Computed values

| Crystal | Space group | Functional | ΔHf [eV atom⁻¹] |
|---|---|---|---|
| BaCu12Si6 | R-3m | r²SCAN | -0.10 |
| ZrInSeS | R3m | r²SCAN | -1.21 |
| potassium neodymium erbium selenide (K2NdErSe4) | P2/m | r2SCAN+rVV10 | -2.04 |
| nickel gallium silicide (Ni5Ga3Si2) | Cmcm | r²SCAN | -0.44 |
| C16H14N2O3S | P-1 | r2SCAN+rVV10 | -0.17 |
| TlAgBaF6 | P312 | r²SCAN | -2.52 |
| Ca2Pd4Sn3Bi intermetallic | P-4m2 | r²SCAN | -0.64 |
| Sr3Ca2Pt2 | C2/c | r²SCAN | -0.67 |
| LiO8 | R-3m | r²SCAN | -0.31 |
| gold molybdenum selenide (AuMo6Se6) | C2/m | r2SCAN+rVV10 | -0.41 |
| BaFeS2O8 | P-1 | r2SCAN+U | -2.08 |
| lead tin chloride (PbSnCl4) | P2_1/c | r2SCAN+rVV10 | -1.28 |